DFT results

## substitutional P on Si sites at the (112)[1-10] symmetric tilt grain boundary of C11b-MoSi₂, 1 solute atom per 0.82 nm²
RPBE results
remark: not checked against measurements; the solute relaxes over 1 Å off that site
min E_seg vs. substitutional solute in bulk MoSi₂ (E_seg < 0: segregation favored): -0.73 eV